Simulation summary

Formula & Space group & System & Method & Remark & Result \\
\hline
HgPbSSe & P2/m & at 4.5 GPa & DFT (PBEsol) & - & ρ$_{calc}$ 9.445 g/cm3; mean nearest-neighbour (NN) spacing 2.772 angstrom; min. Se–1NN distance 2.704 angstrom; maximum first-shell bond length around selenium 2.704 angstrom \\
CuLaSb & P6$_3$/mmc, #194 & - & DFT (r2SCAN) & - & ρ$_{calc}$ 7.220 g/cm3; mean nearest-neighbour (NN) spacing 2.849 angstrom; lattice parameter a 4.495 angstrom; unit-cell edge length c 17.04 angstrom; average distance from the Cu site to its 7 nearest neighbors 2.862 angstrom \\
Al$_2$FeIr$_2$MnTi$_2$ & P$\bar{4}$m2, #115 & - & DFT (PBEsol) & - & ρ$_{calc}$ 10.21 g/cm3; mean nearest-neighbour (NN) spacing 2.570 angstrom; lattice parameter a 4.204 angstrom; unit-cell edge length c 5.931 angstrom; average distance from the Ti site to its 8 nearest neighbors 2.572 angstrom \\
Y2FeCoGe4 & P1 & - & DFT (r2SCAN) & - & ρ$_{calc}$ 6.871 g/cm3; mean nearest-neighbour (NN) spacing 2.448 angstrom; lattice parameter a 6.029 angstrom; lattice parameter b 9.092 angstrom; unit-cell edge length c 9.260 angstrom \\
CuInNi$_8$Sn$_2$ & P3m1, #156 & - & DFT (r2SCAN) & - & ρ$_{calc}$ 9.616 g/cm3; mean nearest-neighbour (NN) spacing 2.530 angstrom; lattice parameter a 4.162 angstrom; unit-cell edge length c 10.19 angstrom; average distance from the In site to its 8 nearest neighbors 2.546 angstrom \\
BrCrI$_2$ & Amm2, #38 & - & r2SCAN+rVV10 & not the ground state & ρ$_{calc}$ 4.795 g/cm3; mean nearest-neighbour (NN) spacing 2.624 angstrom; lattice parameter a 6.483 angstrom; lattice parameter b 11.87 angstrom; unit-cell edge length c 6.945 angstrom; shortest Cr–X distance (X any atom) 2.525 angstrom \\
Ti4NbW3Cu4 & Pmm2 & - & DFT (r2SCAN) & - & ρ$_{calc}$ 10.20 g/cm3; mean nearest-neighbour (NN) spacing 2.641 angstrom \\
ordered Hf$_{0.5}$Ti$_{0.5}$Pd$_2$ & P4/mmm, #123 & - & DFT (PBEsol) & - & ρ$_{calc}$ 11.50 g/cm3; mean nearest-neighbour (NN) spacing 2.710 angstrom \\
C$_2$Ga$_2$MnV$_3$ & P$\bar{3}$m1, #164 & P$\bar{3}$m1 ordering, 0% unlike pairs & DFT (r2SCAN) & - & ρ$_{calc}$ 6.595 g/cm3; mean nearest-neighbour (NN) spacing 2.174 angstrom; lattice parameter a 2.913 angstrom; unit-cell edge length c 25.44 angstrom \\
Ag$_5$BaMgP$_2$ & P4/mmm, #123 & - & DFT (PBEsol) & - & ρ$_{calc}$ 7.300 g/cm3; mean nearest-neighbour (NN) spacing 2.708 angstrom; lattice parameter a 4.270 angstrom; unit-cell edge length c 9.519 angstrom; average Ag-site bond length (first coordination sphere) 2.818 angstrom \\
LaAlOSe2 & P4/nmm & - & DFT (r2SCAN) & - & ρ$_{calc}$ 5.344 g/cm3; mean nearest-neighbour (NN) spacing 2.354 angstrom; lattice parameter a 4.025 angstrom; unit-cell edge length c 13.03 angstrom; average distance from the Al site to its 6 nearest neighbors 2.692 angstrom \\
F$_6$HgMo & R$\bar{3}$, #148 & - & DFT (PBEsol) & - & ρ$_{calc}$ 4.346 g/cm3; mean nearest-neighbour (NN) spacing 2.022 angstrom; lattice parameter a 5.756 angstrom; unit-cell edge length c 16.41 angstrom; average distance from the Mo site to its 6 nearest neighbors 1.838 angstrom \\
As$_2$BiGa & R3m, #160 & - & rev-vdW-DF2 & - & ρ$_{calc}$ 6.864 g/cm3; mean nearest-neighbour (NN) spacing 2.640 angstrom; lattice parameter a 3.992 angstrom; unit-cell edge length c 22.54 angstrom; average distance from the Ga site to its 3 nearest neighbors 2.468 angstrom \\
CrRh$_5$V$_2$ & Imm2, #44 & - & DFT (r2SCAN) & doubtful & ρ$_{calc}$ 10.29 g/cm3; mean nearest-neighbour (NN) spacing 2.624 angstrom; lattice parameter a 5.416 angstrom; lattice parameter b 8.587 angstrom; unit-cell edge length c 9.273 angstrom \\
ordered Cd$_{0.75}$Zn$_{0.25}$S & R$\bar{3}$m, #166 & - & DFT (r2SCAN) & - & ρ$_{calc}$ 5.728 g/cm3; mean nearest-neighbour (NN) spacing 2.661 angstrom; lattice parameter a 3.781 angstrom; unit-cell edge length c 37.29 angstrom; average distance from the Cd site to its 6 nearest neighbors 2.712 angstrom \\
BrPPo & P3m1, #156 & - & r2SCAN+D3(BJ) & - & ρ$_{calc}$ 6.368 g/cm3; mean nearest-neighbour (NN) spacing 2.881 angstrom; lattice parameter a 3.963 angstrom; unit-cell edge length c 6.131 angstrom; average distance from the P site to its 6 nearest neighbors 3.038 angstrom \\
CoPt4Ge3 & I4/mmm & - & DFT (PBEsol) & - & ρ$_{calc}$ 14.79 g/cm3; mean nearest-neighbour (NN) spacing 2.586 angstrom; lattice parameter a 4.641 angstrom; unit-cell edge length c 11.02 angstrom; average distance from the Ge site to its 12 nearest neighbors 2.830 angstrom \\
HfNi$_2$Si & Pmma, #51 & - & DFT (r2SCAN) & - & ρ$_{calc}$ 10.07 g/cm3; mean nearest-neighbour (NN) spacing 2.426 angstrom; lattice parameter a 4.666 angstrom; lattice parameter b 3.772 angstrom; unit-cell edge length c 6.074 angstrom; average distance from the Hf site to its 6 nearest neighbors 2.717 angstrom \\
WReS$_{2}$Te$_{2}$ & P$\bar{3}$m1, No. 164 & - & r2SCAN+D3(BJ) & - & ρ$_{calc}$ 9.161 g/cm3; mean nearest-neighbour (NN) spacing 2.564 angstrom; lattice parameter a 3.269 angstrom; unit-cell edge length c 27.01 angstrom; average distance from the Re site to its 6 nearest neighbors 2.700 angstrom \\
AuMoPt & Cmmm, #65 & - & DFT (r2SCAN) & - & ρ$_{calc}$ 16.95 g/cm3; mean nearest-neighbour (NN) spacing 2.762 angstrom; lattice parameter a 3.962 angstrom; lattice parameter b 12.22 angstrom; unit-cell edge length c 3.949 angstrom; average distance from the Au site to its 12 nearest neighbors 2.847 angstrom \\
Cs$_2$HgNa$_2$Sb$_2$ & R$\bar{3}$m, #166 & - & DFT (PBEsol) & - & ρ$_{calc}$ 4.124 g/cm3; mean nearest-neighbour (NN) spacing 3.148 angstrom; lattice parameter a 5.692 angstrom; unit-cell edge length c 32.54 angstrom; average distance from the Na site to its 12 nearest neighbors 4.023 angstrom \\
Ti6Sn2As & P-62m & - & DFT (r2SCAN) & - & ρ$_{calc}$ 6.177 g/cm3; mean nearest-neighbour (NN) spacing 2.655 angstrom; lattice parameter a 7.185 angstrom; unit-cell edge length c 3.604 angstrom; average Ti-site bond length (first coordination sphere) 2.953 angstrom \\
CrTa$_7$ & C2/m, #12 & - & DFT (r2SCAN) & - & ρ$_{calc}$ 15.83 g/cm3; mean nearest-neighbour (NN) spacing 2.740 angstrom; lattice parameter a 9.768 angstrom; lattice parameter b 4.601 angstrom; unit-cell edge length c 6.540 angstrom; lattice parameter β (conventional cell) 109.7 degrees \\
As$_2$Co$_2$Lu & I4/mmm, #139 & - & DFT (PBEsol) & - & ρ$_{calc}$ 9.853 g/cm3; mean nearest-neighbour (NN) spacing 2.436 angstrom; lattice parameter a 3.911 angstrom; unit-cell edge length c 9.753 angstrom; average distance from the Lu site to its 16 nearest neighbors 3.081 angstrom \\
SnHfSe4 & P-42c & - & DFT (r2SCAN) & - & ρ$_{calc}$ 5.307 g/cm3; mean nearest-neighbour (NN) spacing 2.525 angstrom; lattice parameter a 5.959 angstrom; unit-cell edge length c 10.80 angstrom; average distance from the Hf site to its 4 nearest neighbors 2.520 angstrom \\
AlO$_5$Zr$_2$ & Cmcm, #63 & - & DFT (r2SCAN) & - & ρ$_{calc}$ 4.793 g/cm3; mean nearest-neighbour (NN) spacing 1.952 angstrom; lattice parameter a 3.863 angstrom; lattice parameter b 10.61 angstrom; unit-cell edge length c 9.790 angstrom; average distance from the Zr site to its 6 nearest neighbors 2.164 angstrom \\
As$_4$BIn$_5$P$_2$ & P4mm, #99 & - & DFT (r2SCAN) & - & ρ$_{calc}$ 6.079 g/cm3; mean nearest-neighbour (NN) spacing 2.528 angstrom; lattice parameter a 3.909 angstrom; unit-cell edge length c 16.92 angstrom; average distance from the B site to its 6 nearest neighbors 2.516 angstrom \\
Cd$_2$FeRh$_4$Zn & P4/mmm, #123 & - & DFT (PBEsol) & not the ground state & ρ$_{calc}$ 10.78 g/cm3; mean nearest-neighbour (NN) spacing 2.661 angstrom; lattice parameter a 4.351 angstrom; unit-cell edge length c 6.166 angstrom; average distance from the Cd site to its 8 nearest neighbors 2.666 angstrom \\
Al$_4$FeTi$_3$ & P4/mmm, #123 & - & DFT (PBEsol) & - & ρ$_{calc}$ 4.340 g/cm3; mean nearest-neighbour (NN) spacing 2.669 angstrom; lattice parameter a 2.826 angstrom; unit-cell edge length c 14.73 angstrom; average distance from the Ti site to its 14 nearest neighbors 2.961 angstrom \\
Lu$_4$O$_{12}$RhSc$_2$ & P1, #1 & - & DFT (r2SCAN) & - & ρ$_{calc}$ 7.767 g/cm3; mean nearest-neighbour (NN) spacing 2.033 angstrom; lattice parameter a 6.177 angstrom; lattice parameter b 6.228 angstrom; unit-cell edge length c 6.274 angstrom; average distance from the Rh site to its 6 nearest neighbors 1.940 angstrom \\
CoNiSe$_3$ & Cmc2$_1$, #36 & - & DFT (r2SCAN) & - & ρ$_{calc}$ 7.016 g/cm3; mean nearest-neighbour (NN) spacing 2.388 angstrom; lattice parameter a 3.587 angstrom; lattice parameter b 18.20 angstrom; unit-cell edge length c 5.141 angstrom; average distance from the Ni site to its 6 nearest neighbors 2.410 angstrom \\
MgInSnPb & P4mm & - & DFT (PBEsol) & - & ρ$_{calc}$ 7.459 g/cm3; mean nearest-neighbour (NN) spacing 3.219 angstrom; lattice parameter a 3.354 angstrom; unit-cell edge length c 9.201 angstrom; average distance from the Pb site to its 12 nearest neighbors 3.357 angstrom \\